Simulation summary

At the ωB97M-V/SMD//B3LYP-D4 level, the first intermediate in the aqueous cleavage of the Si-Si bond of SiF3-SiH3 (a cluster model of silicon) by OH⁻ with N(CH3)4⁺ (3 further explicit waters, etchant at 1 mol/L, its parts already together, associative path; at this point: adduct) shows a Si-Si Wiberg bond order (bond to the leaving group) of 0.87, an intrinsic atomic orbital charge on the central Si of 1.65 e, an intrinsic atomic orbital charge on the leaving Si of 0.24 e and a Si-O Wiberg bond order (new bond) of 0.70.

At the ωB97M-V/SMD//B3LYP-D4 level, the first transition state in the aqueous cleavage of the Si-Si bond of SiH2(NH2)-SiH3 (a cluster model of silicon-rich nitride) by F⁻ (3 further explicit waters, etchant at 1 mol/L, associative path; at this point: Si-F forms) shows a Si-Si Wiberg bond order (bond to the leaving group) of 0.90, an intrinsic atomic orbital charge on the central Si of 0.87 e, an intrinsic atomic orbital charge on the leaving Si of 0.26 e and a Si-F Wiberg bond order (forming bond) of 0.18.

According to ωB97M-V/SMD//B3LYP-D4, the intermediate of Si-Si bond oxidation by H2O2 in Si(SiH3)(OH)2-SiH3 (Si cluster model) in aqueous solution (4 further explicit waters, etchant at 1 mol/L, multistep oxidation; at this point: adduct) has a Si-Si Wiberg bond order (bond to the leaving group) of 0.88, an intrinsic atomic orbital charge on the central Si of 1.08 e and an intrinsic atomic orbital charge on the leaving Si of 0.29 e.

According to ωB97M-V/SMD//B3LYP-D4, the intermediate in the aqueous oxidation of the Si-Si bond of SiH-Si under the dimer of a nine-atom cage cut from Si(100) and capped with H (a cluster model of silicon) by peracetic acid (3 further explicit waters, etchant at 1 mol/L, multistep oxidation; at this point: with the bond whole) has a Si-Si Wiberg bond order (bond to the leaving group) of 0.92, an intrinsic atomic orbital charge on the central Si of 0.01 e and an intrinsic atomic orbital charge on the leaving Si of 0.48 e.